First-principles data

low quartz (silica), O monovacancy, charge +1, spin 1/2, about C1 symmetry, nucleus: O with 2 Si at 1.61 to 1.62 Å, 1.62 Å from the atom with the most spin, the highest in isotropic coupling's size of 3 such by DFT-HSE06 (remark: this charge is never the stable one) → oxygen-17 hyperfine interaction tensor eigenvalue closest to zero -86.1 MHz, ¹⁷O principal hyperfine coupling constant (middle by magnitude) -87.1 MHz, ¹⁷O A-tensor eigenvalue of largest magnitude -111 MHz, core contribution to the ¹⁷O Fermi contact term 4.68 MHz
monoclinic hafnium oxide, Au substituting for Hf, charge +2, spin 1/2, about C1 symmetry, nucleus: O with 3 Hf at 2.15 to 2.20 Å, with the most spin by DFT-HSE06 → oxygen-17 hyperfine interaction tensor eigenvalue closest to zero 70.6 MHz, ¹⁷O principal hyperfine coupling constant (middle by magnitude) 71.2 MHz, ¹⁷O A-tensor eigenvalue of largest magnitude -289 MHz, core contribution to the ¹⁷O Fermi contact term 103 MHz